When a Cu2MgBa(11-20) slab (R-3m) (4.5-Å-thick slab) is calculated with r²SCAN (remark: doubtful), the work function is 2.94 eV.
When a SnPd3Mg2(11-20) slab (P-3m1) (11.3-Å-thick slab) is calculated with HSE06, the work function is 4.26 eV.